First-principles data

Y<sub>2</sub>Mg<sub>4</sub>C<sub>3</sub>Se in R-3m / r²SCAN / ρ<sub>calc</sub>: 3.56 g cm⁻³ / E<sub>compound</sub> − E<sub>competing</sub> phases: 306 meV per atom / cohesion energy: 4.31 eV/atom / density of states at the Fermi level: 0.05 per eV per atom
(101) CuZr<sub>2</sub>N<sub>3</sub> surface in Immm / r²SCAN / γ<sub>surf</sub>: 1.2 J/m²